DFT results

bond-breaking step Rh(CH2CHCH2)3* → Rh(CH2CHCH2)2(CH2CHCH)* + hydrogen adatom on rhodium (211) with a preadsorbed NH density of 7.9 nm⁻², cell cross-section 1.78 nm^2 by harmonic transition-state theory on optB88-vdW//rev-vdW-DF2 (remark: the same calculation in rev-vdW-DF2 missed its lab check on clean surfaces' barriers; the layer rearranges into a higher form than its reference, and a lower one may exist; the barrier may be too low, as DFT didn't follow the whole path; may be too fast, as any rise to the separated fragments isn't counted) -> log10(reaction probability per collision from the gas) at 300 °C, site blocking by the layer ignored -0.5
SiH(CH3)3* → Si(CH3)3* + H* on acac-precovered Ru(0001) (2.5 acac/nm²), 1.59 nm² cell, acac: acetylacetonate by harmonic transition-state theory on r²SCAN+rVV10//rev-vdW-DF2 (remark: the same calculation in rev-vdW-DF2 missed its lab check on clean surfaces' barriers; the barrier may be far too high, as the top wasn't joined to the reactant; any barrier to entering the layer is left out; no saddle, as the path falls straight to the products; may be too fast, as any rise to the separated fragments isn't counted) -> log10(reaction probability per collision from the gas) at 300 °C, site blocking by the layer ignored -2.2